Simulation summary

YPt₂Ga₂ (I4/mmm, tetragonal), under biaxial strain of -4.5% in the (110) plane, other dimensions fixed | PET-OMAD-S (machine-learned potential) | energy relative to the unstrained structure: 82.13 meV atom⁻¹ | average of the two in-plane principal stresses (tension taken as positive): -18.91 GPa
high quartz (SiO₂), -0.5% [0001] uniaxial strain | PBE+D3 | energy relative to the unstrained structure: 0.106 meV atom⁻¹ | stress along the uniaxial loading direction (positive for tension): -0.486 GPa
CoNi₂Cu (C2/m, monoclinic), under biaxial strain of +2% in the (001) plane, other dimensions fixed | EAM (force field) | energy relative to the unstrained structure: 9.928 meV atom⁻¹ | average of the two in-plane principal stresses (tension taken as positive): 6.615 GPa
GeSi₃ (Cmcm, orthorhombic), +1.5% [001] uniaxial strain | MACE-MPA-0 (machine-learned potential) | energy relative to the unstrained structure: 1.792 meV atom⁻¹ | stress along the uniaxial loading direction (positive for tension): 1.807 GPa
dhcp Al (P6₃/mmc, hexagonal), under biaxial strain of +3% in the (0001) plane, other dimensions fixed | EAM (force field) | energy relative to the unstrained structure: 16.53 meV atom⁻¹ | average of the two in-plane principal stresses (tension taken as positive): 4.861 GPa
antifluorite Be₂C, +1.5% [110] uniaxial strain | CHGNet 0.3.0 (machine-learned potential) | energy relative to the unstrained structure: 0.163 meV atom⁻¹ | stress along the uniaxial loading direction (positive for tension): 0.671 GPa
LuSc₃Ga₂Al₂O₁₂ (R3, rhombohedral), +2.4% [0001] uniaxial strain | revTPSS (remark: doubtful: it includes the strain energy of another functional's geometry) | energy relative to the unstrained structure: 7.937 meV atom⁻¹
KZnLaH₆ (P3m1, trigonal), +4.5% [0001]/[1-100] shear strain | PBE | energy relative to the unstrained structure: 2.215 meV atom⁻¹ | shear stress component: 1.309 GPa
RbMnTe₂ (I-4m2, tetragonal), (001)-plane biaxial strain: +3% | PET-OMat-S (machine-learned potential) | energy relative to the unstrained structure: 3.247 meV atom⁻¹ | average of the two in-plane principal stresses (tension taken as positive): 0.511 GPa
Li₂HfO₃ (C2/m, monoclinic), under biaxial strain of +3% in the (001) plane, other dimensions fixed | PBE | energy relative to the unstrained structure: 19.06 meV atom⁻¹ | average of the two in-plane principal stresses (tension taken as positive): 8.547 GPa
CoNiGeSi (Pmn2₁, orthorhombic), +2.4% [010] uniaxial strain | SevenNet-0 (machine-learned potential) | energy relative to the unstrained structure: 0.980 meV atom⁻¹ | stress along the uniaxial loading direction (positive for tension): 0.945 GPa
InAlAsSb (Pmm2), +1.5% biaxial strain in the (100) plane | PBEsol | energy relative to the unstrained structure: 3.930 meV atom⁻¹ | average of the two in-plane principal stresses (tension taken as positive): 1.501 GPa
CuAu-ordered Ga₂PAs, +0.5% [001] uniaxial strain | GFN1-xTB (tight binding) | energy relative to the unstrained structure: 0.113 meV atom⁻¹ | stress along the uniaxial loading direction (positive for tension): 0.322 GPa
zinc-blende InP, (110)-plane biaxial strain: +2.4% | Vashishta (force field) | energy relative to the unstrained structure: 11.04 meV atom⁻¹ | average of the two in-plane principal stresses (tension taken as positive): 2.835 GPa
CsCuBr3 (C2221), -0.5% biaxial strain in the (010) plane | r2SCAN | energy relative to the unstrained structure: 0.182 meV atom⁻¹ | average of the two in-plane principal stresses (tension taken as positive): -0.132 GPa
Cd₂Zn₈S₈TeSe (Pm, monoclinic), +1.5% [100] uniaxial strain | PET-OMat-S (machine-learned potential) | energy relative to the unstrained structure: 1.126 meV atom⁻¹ | stress along the uniaxial loading direction (positive for tension): 1.063 GPa
Ni₂AsBr (P-4m2, tetragonal), +1.2% [100] uniaxial strain | MACE-MPA-0 (machine-learned potential) | energy relative to the unstrained structure: 0.500 meV atom⁻¹ | stress along the uniaxial loading direction (positive for tension): 0.693 GPa
Ge₃Si (Pmn2₁, orthorhombic), +1.5% strain along [001], no Poisson relaxation | GFN1-xTB (tight binding) | energy relative to the unstrained structure: 2.024 meV atom⁻¹ | stress along the uniaxial loading direction (positive for tension): 1.794 GPa
InGaSeTe (R3m, rhombohedral), under biaxial strain of +3% in the (0001) plane, other dimensions fixed | PET-OMAD-S+D3(BJ) (machine-learned potential) | energy relative to the unstrained structure: 14.49 meV atom⁻¹ | average of the two in-plane principal stresses (tension taken as positive): 2.586 GPa
ScInO₃ (R32, rhombohedral), (0001)-plane biaxial strain: -3% | MACE-MPA-0 (machine-learned potential) | energy relative to the unstrained structure: 22.14 meV atom⁻¹ | average of the two in-plane principal stresses (tension taken as positive): -9.462 GPa
MgCdZn₂O₄ (P3m1, trigonal), under biaxial strain of +2.25% in the (0001) plane, other dimensions fixed | r2SCAN | energy relative to the unstrained structure: 10.43 meV atom⁻¹ | average of the two in-plane principal stresses (tension taken as positive): 5.658 GPa
CdHgSTe (P3m1, trigonal), +1% strain along [0001], no Poisson relaxation | PBEsol+D3 | energy relative to the unstrained structure: 0.763 meV atom⁻¹ | stress along the uniaxial loading direction (positive for tension): 0.839 GPa
Ga₄As₃Sb (R3m, rhombohedral), (0001)-plane biaxial strain: -2.4% | LDA | energy relative to the unstrained structure: 13.42 meV atom⁻¹ | average of the two in-plane principal stresses (tension taken as positive): -3.927 GPa
InGaN₂ (P-4m2, tetragonal), +1.8% [110]/[001] shear strain | RPBE | energy relative to the unstrained structure: 1.409 meV atom⁻¹ | shear stress component: 1.780 GPa